First-principles data

According to RPBE//rev-vdW-DF2, CH₃O adsorbed on Ni(111) (surface cell area 0.85 nm²) (remark: not checked against measurements) has a mean formation energy per adsorbate (1.2 per nm², against CH4(g), H2O(g) and H2(g)) of 1.36 eV, a mean formation energy per adsorbate (2.4 per nm², against CH4(g), H2O(g) and H2(g)) of 1.41 eV, a mean formation energy per adsorbate (4.7 per nm², against CH4(g), H2O(g) and H2(g)) of 1.46 eV, a mean formation energy per adsorbate (5.9 per nm², against CH4(g), H2O(g) and H2(g)) of 1.61 eV, a mean formation energy per adsorbate (7.1 per nm², against CH4(g), H2O(g) and H2(g)) of 1.74 eV and a mean formation energy per adsorbate (8.3 per nm², against CH4(g), H2O(g) and H2(g)) of 1.84 eV.
At the HSE06-D3(BJ)//r2SCAN+rVV10 level, the etch step (*O)SiF3 + HF(g) → *OH + SiF4(g) (HF breaking the last Si-O back bond; once the site has reacted with 2 HF) on a-SiO₂, surface OH number density = 4.1 per nm² (one Si at the site coordinated before the step to F at 1.56, 1.57 and 1.57 Å and O at 1.60 Å, 1.45 nm² simulation cell) (remark: not checked against measurements; a better way to the gas may need less; one patch of a glass that a learned potential made; one site of one small amorphous model; the surface is metastable, as it has a lower form) shows a desorption energy of the gaseous product of 0.37 eV.